DFT results

Y12Si5S28 (space group P1) / DFT (r2SCAN) / electrons per atom (filled shells, Y 4d) 1.7 / electrons per atom (filled shells, Si 3p) 2.2 / electrons per atom (filled shells, S 3p) 4.7 / band centre from the valence band top (filled shells, S 3p) -2.35 eV
C5H7CdCl2NO2 (space group P212121) / r²SCAN+rVV10 / electrons per atom (filled shells, N 2p) 2.6 / band centre from the valence band top (filled shells, N 2p) -6.79 eV / electrons per atom (filled shells, H 1s) 0.6 / band centre from the valence band top (filled shells, H 1s) -5.97 eV / electrons per atom (filled shells, Cd 4d) 10 / band centre from the valence band top (filled shells, Cd 4d) -6.25 eV
Fe3NiRh2 (space group Cmmm) / DFT (r2SCAN) / electrons per atom (filled shells, Fe 3d) 6.5 / band centre from the Fermi level (filled shells, Fe 3d) -3.76 eV / electrons per atom (filled shells, Ni 3d) 8.8 / band centre from the Fermi level (filled shells, Ni 3d) -2.62 eV / electrons per atom (filled shells, Rh 4d) 8.4 / band centre from the Fermi level (filled shells, Rh 4d) -3.20 eV
V6CrAl (space group Pm-3) / DFT (r2SCAN) / electrons per atom (filled shells, V 3d) 4.0 / band centre from the Fermi level (filled shells, V 3d) -1.40 eV / electrons per atom (filled shells, Cr 3d) 5.1 / band centre from the Fermi level (filled shells, Cr 3d) -1.74 eV / electrons per atom (filled shells, Al 3p) 2.6 / band centre from the Fermi level (filled shells, Al 3p) -2.66 eV
La4InN (space group Cmcm) / DFT (r2SCAN) / electrons per atom (filled shells, La 5d) 2.0 / band centre from the Fermi level (filled shells, La 5d) -1.41 eV / electrons per atom (filled shells, La 4f) 0.1 / band centre from the Fermi level (filled shells, La 4f) -1.61 eV / electrons per atom (filled shells, In 5s) 1.2 / band centre from the Fermi level (filled shells, In 5s) -5.23 eV
Na2YIO6 (space group P21/c) / DFT (r2SCAN) / electrons per atom (filled shells, Y 4d) 1.2 / band centre from the valence band top (filled shells, Y 4d) -2.79 eV / electrons per atom (filled shells, I 5p) 1.4 / band centre from the valence band top (filled shells, I 5p) -5.76 eV / electrons per atom (filled shells, O 2p) 5.0 / band centre from the valence band top (filled shells, O 2p) -1.89 eV
PtAlIrO6 (space group P-31c) / DFT (r2SCAN) / electrons per atom (filled shells, O 2p) 4.9 / band centre from the Fermi level (filled shells, O 2p) -4.55 eV
Na4In3GaS8 (space group R-3m) / DFT (r2SCAN) / electrons per atom (filled shells, S 3p) 4.8 / band centre from the valence band top (filled shells, S 3p) -1.74 eV
HfTiSbAs (space group P63mc) / DFT (r2SCAN) / electrons per atom (filled shells, Hf 5d) 3.2 / band centre from the Fermi level (filled shells, Hf 5d) -3.03 eV / electrons per atom (filled shells, Ti 3d) 3.0 / band centre from the Fermi level (filled shells, Ti 3d) -2.18 eV / electrons per atom (filled shells, Sb 5s) 1.5 / band centre from the Fermi level (filled shells, Sb 5s) -9.94 eV
Na2Cr2VTe6 (space group C2/m) / r²SCAN+rVV10 / electrons per atom (filled shells, Te 5p) 4.6 / band centre from the Fermi level (filled shells, Te 5p) -2.48 eV
C4H12N2O8P2Zn2 (space group P-1) / r²SCAN+rVV10 / electrons per atom (filled shells, N 2p) 3.7 / band centre from the valence band top (filled shells, N 2p) -7.02 eV / electrons per atom (filled shells, H 1s) 0.6 / band centre from the valence band top (filled shells, H 1s) -5.81 eV / electrons per atom (filled shells, Zn 3d) 9.9 / band centre from the valence band top (filled shells, Zn 3d) -3.95 eV
MgTi2Fe8Ga (space group R3m) / DFT (r2SCAN) / electrons per atom (filled shells, Ti 3d) 3.0 / band centre from the Fermi level (filled shells, Ti 3d) -1.66 eV / electrons per atom (filled shells, Fe 3d) 6.8 / band centre from the Fermi level (filled shells, Fe 3d) -2.27 eV / electrons per atom (filled shells, Ga 4s) 1.3 / band centre from the Fermi level (filled shells, Ga 4s) -7.17 eV
Ba2Ag2Ga (space group C2/m) / DFT (r2SCAN) / electrons per atom (filled shells, Ba 5p) 6.0 / band centre from the Fermi level (filled shells, Ba 5p) -14.14 eV / electrons per atom (filled shells, Ag 4d) 9.9 / band centre from the Fermi level (filled shells, Ag 4d) -4.89 eV / electrons per atom (filled shells, Ga 4s) 1.7 / band centre from the Fermi level (filled shells, Ga 4s) -5.89 eV
FrMgSb (space group P4/nmm) / r²SCAN+rVV10 / electrons per atom (filled shells, Sb 5s) 1.8 / band centre from the valence band top (filled shells, Sb 5s) -8.32 eV / electrons per atom (filled shells, Sb 5p) 4.9 / band centre from the valence band top (filled shells, Sb 5p) -1.38 eV
CsGaHP3O10 (space group P2/c) / DFT (r2SCAN) / electrons per atom (filled shells, H 1s) 0.4 / band centre from the valence band top (filled shells, H 1s) -7.74 eV / electrons per atom (filled shells, P 3p) 1.1 / band centre from the valence band top (filled shells, P 3p) -5.44 eV / electrons per atom (filled shells, O 2p) 5.0 / band centre from the valence band top (filled shells, O 2p) -2.79 eV
ScRu3C (space group Pm-3m) / DFT (r2SCAN) / electrons per atom (filled shells, Sc 3d) 1.7 / band centre from the Fermi level (filled shells, Sc 3d) -1.97 eV / electrons per atom (filled shells, Ru 4d) 7.1 / band centre from the Fermi level (filled shells, Ru 4d) -2.33 eV / electrons per atom (filled shells, C 2p) 3.2 / band centre from the Fermi level (filled shells, C 2p) -5.42 eV
Rh6AuIn5 (space group Cmmm) / DFT (r2SCAN) / electrons per atom (filled shells, Rh 4d) 8.5 / band centre from the Fermi level (filled shells, Rh 4d) -2.24 eV / electrons per atom (filled shells, Au 5d) 9.6 / band centre from the Fermi level (filled shells, Au 5d) -4.36 eV / electrons per atom (filled shells, In 5s) 1.0 / band centre from the Fermi level (filled shells, In 5s) -6.74 eV
Ba5In2As (space group I4/mcm) / DFT (r2SCAN) / electrons per atom (filled shells, As 4s) 1.9 / band centre from the Fermi level (filled shells, As 4s) -9.82 eV / electrons per atom (filled shells, As 4p) 4.9 / band centre from the Fermi level (filled shells, As 4p) -1.87 eV
PdSbF6 (space group Fm-3m) / DFT (r2SCAN) / electrons per atom (filled shells, F 2p) 5.6 / band centre from the Fermi level (filled shells, F 2p) -6.21 eV
BaTi4Se8 (space group R-3m) / r²SCAN+rVV10 / electrons per atom (filled shells, Ba 5p) 6.0 / band centre from the Fermi level (filled shells, Ba 5p) -13.99 eV / electrons per atom (filled shells, Ti 3d) 2.7 / band centre from the Fermi level (filled shells, Ti 3d) -3.04 eV / electrons per atom (filled shells, Se 4p) 4.7 / band centre from the Fermi level (filled shells, Se 4p) -3.41 eV
La2MgBi (space group P4/mmm) / r²SCAN+rVV10 / electrons per atom (filled shells, La 5d) 2.4 / band centre from the Fermi level (filled shells, La 5d) -1.62 eV / electrons per atom (filled shells, La 4f) 0.1 / band centre from the Fermi level (filled shells, La 4f) -1.32 eV / electrons per atom (filled shells, Bi 6s) 1.6 / band centre from the Fermi level (filled shells, Bi 6s) -10.89 eV
Sr8In (space group I4/mmm) / DFT (r2SCAN) / electrons per atom (filled shells, In 5s) 1.8 / band centre from the Fermi level (filled shells, In 5s) -4.80 eV / electrons per atom (filled shells, In 5p) 3.7 / band centre from the Fermi level (filled shells, In 5p) -0.83 eV
Rb3Ac3HfO8 (space group R-3m) / DFT (r2SCAN) / electrons per atom (filled shells, Hf 5d) 1.7 / band centre from the valence band top (filled shells, Hf 5d) -2.17 eV / electrons per atom (filled shells, O 2p) 4.9 / band centre from the valence band top (filled shells, O 2p) -1.35 eV
Fe3Co2Ir3 (space group Pmmm) / DFT (r2SCAN) / electrons per atom (filled shells, Fe 3d) 6.5 / band centre from the Fermi level (filled shells, Fe 3d) -3.63 eV / electrons per atom (filled shells, Co 3d) 7.7 / band centre from the Fermi level (filled shells, Co 3d) -2.88 eV / electrons per atom (filled shells, Ir 5d) 8.1 / band centre from the Fermi level (filled shells, Ir 5d) -3.56 eV
Pd12Al3Bi (space group P4/mmm) / DFT (r2SCAN) / electrons per atom (filled shells, Bi 6p) 2.9 / band centre from the Fermi level (filled shells, Bi 6p) -4.64 eV
AgAuV2S4 (space group P-3m1) / DFT (r2SCAN) / electrons per atom (filled shells, Ag 4d) 9.8 / band centre from the valence band top (filled shells, Ag 4d) -4.75 eV / electrons per atom (filled shells, Au 5d) 9.6 / band centre from the valence band top (filled shells, Au 5d) -3.97 eV / electrons per atom (filled shells, V 3d) 3.9 / band centre from the valence band top (filled shells, V 3d) -2.36 eV
Cs4AsBr (space group C2/c) / r²SCAN+rVV10 / electrons per atom (filled shells, Cs 5p) 6.0 / band centre from the valence band top (filled shells, Cs 5p) -10.00 eV / electrons per atom (filled shells, As 4s) 1.8 / band centre from the valence band top (filled shells, As 4s) -8.30 eV / electrons per atom (filled shells, As 4p) 4.7 / band centre from the valence band top (filled shells, As 4p) -0.27 eV
MgIr3(SO4)6 (space group R3) / DFT (r2SCAN) / electrons per atom (filled shells, Ir 5d) 6.9 / band centre from the Fermi level (filled shells, Ir 5d) -2.48 eV / electrons per atom (filled shells, S 3p) 1.2 / band centre from the Fermi level (filled shells, S 3p) -7.95 eV / electrons per atom (filled shells, O 2p) 4.9 / band centre from the Fermi level (filled shells, O 2p) -4.80 eV
Sr3TiRuO7 (space group I4mm) / DFT (r2SCAN) / electrons per atom (filled shells, Ti 3d) 2.0 / band centre from the Fermi level (filled shells, Ti 3d) -4.79 eV / electrons per atom (filled shells, Ru 4d) 5.9 / band centre from the Fermi level (filled shells, Ru 4d) -4.10 eV / electrons per atom (filled shells, O 2p) 5.1 / band centre from the Fermi level (filled shells, O 2p) -3.85 eV
Y3Ni4Sn2 (space group C2/m) / DFT (r2SCAN) / electrons per atom (filled shells, Y 4d) 2.1 / band centre from the Fermi level (filled shells, Y 4d) -2.30 eV / electrons per atom (filled shells, Ni 3d) 8.9 / band centre from the Fermi level (filled shells, Ni 3d) -1.85 eV / electrons per atom (filled shells, Sn 5s) 1.3 / band centre from the Fermi level (filled shells, Sn 5s) -8.32 eV
RuCuSn4 (space group I4/mcm) / DFT (r2SCAN) / electrons per atom (filled shells, Sn 5p) 2.6 / band centre from the Fermi level (filled shells, Sn 5p) -3.59 eV
Li2YAcTe4 (space group P2/m) / r²SCAN+rVV10 / electrons per atom (filled shells, Y 4d) 1.8 / electrons per atom (filled shells, Ac 6d) 2.0 / electrons per atom (filled shells, Ac 5f) 0.5 / band centre from the valence band top (filled shells, Ac 5f) -2.40 eV / electrons per atom (filled shells, Te 5s) 1.7 / band centre from the valence band top (filled shells, Te 5s) -10.14 eV